Computed values

| compound | space group | functional | remark | formation energy [eV/atom] |
|---|---|---|---|---|
| triclinic C$_{4}$H$_{12}$Cl$_{6}$O$_{4}$Ta$_{2}$ | P-1, No. 2 | rVV10 | - | -0.96 |
| hexagonal C1 Si1 Ta2 | P6$_{3}$/mmc, No. 194 | rVV10 | doubtful: it includes the strain energy of another functional's geometry | -0.45 |
| monoclinic Rb2 S4 Sr1 Zn2 | C2/m, No. 12 | vdW-DF2 | - | -1.58 |
| hexagonal Ba2 Ge1 Sn1 Zn2 | P-6m2, No. 187 | DFT-HSE06 | doubtful: it includes the strain energy of another functional's geometry | -0.56 |